At the PBEsol level, cubic ordered AlAs₀.₇₅P₀.₂₅ (P-43m) shows a Vickers hardness H_V from an empirical formula of 6.187 GPa, a longitudinal acoustic velocity (polycrystalline average) of 6.205 km/s, a v_t (polycrystal) of 3.477 km/s and a θ_D^el of 409.5 K. At the PBEsol level, Ga3BP4 (P-43m) shows a Vickers hardness H_V from an empirical formula of 9.779 GPa, a longitudinal acoustic velocity (polycrystalline average) of 6.782 km/s, a v_t (polycrystal) of 4.004 km/s and a θ_D^el of 507.1 K. At the PBEsol level, alpha-Sn shows a Vickers hardness H_V from an empirical formula of 3.226 GPa, a longitudinal acoustic velocity (polycrystalline average) of 3.518 km/s, a v_t (polycrystal) of 1.947 km/s and a θ_D^el of 197.5 K. As measured, Sn (Fd-3m) has a Debye temperature of 210 K (gray, calorimetric, low-temperature limit). As measured, Sn (I41/amd) has a transverse speed of sound of 1.67 km/s (293 K, isotropic solid). As measured, Sn (body-centred tetragonal, I41/amd) has a Knoop hardness of 7 kgf/mm². As measured, Sn (phase not stated) has a longitudinal speed of sound of 3.32 km/s (bulk (plate) velocity). At the PBE level, cubic B₄N₃P (P-43m) shows a Vickers hardness H_V from an empirical formula of 39.45 GPa, a longitudinal acoustic velocity (polycrystalline average) of 13.85 km/s, a v_t (polycrystal) of 8.948 km/s and a θ_D^el of 1501 K.